Simulation summary

Sc2SbS (R-3m) by G0W0@r²SCAN → G0W0 electron lifetime at 2 eV 3.3 fs, single-shot GW inelastic MFP of excited electrons at 2 eV 0.73 nm, single-shot GW inelastic MFP of excited electrons at 5 eV 0.6 nm, inelastic lifetime τ of 2 eV holes in the G0W0 approximation 9.3 fs, hot-hole inelastic mean free path λh at 2 eV from one-shot GW 5.8 nm
orthorhombic ScHf2N2 (Immm) by r2SCAN → volume per atom 14.0 Å³/atom